First-principles data

the gas-phase dissociation TiF4(NHMe2) → TiF3(NHMe2) + F by ωB97M-V//ωB97X-D3(BJ) (remark: not checked against measurements) => D_0 5.29 eV
gas-phase dissociation ZnMe(NCO) → Zn(NCO) + CH3 by B2GP-PLYP-D3(BJ)//ωB97X-D3(BJ) (remark: not checked against measurements) => D_0 3.25 eV
cleavage of the SnCl3–F bond in gas-phase SnFCl3 by r²SCAN-D4//ωB97X-D3(BJ) (remark: not checked against measurements) => D_0 4.52 eV
gas-phase dissociation Ni(iPr-amd) → Ni + iPr-amd, iPr-amd: N,N'-diisopropylacetamidinato by r²SCAN-D4//ωB97X-D3(BJ) (remark: not checked against measurements; an electronic state is unsure) => D_0 3.20 eV